Computed values

Q: What does HISS+SOC give for Na<sub>2</sub>LiGaI<sub>4</sub> (I4/mmm)?
A: The lowest zone-center optical phonon frequency (negative if imaginary) is -89.72 cm^-1.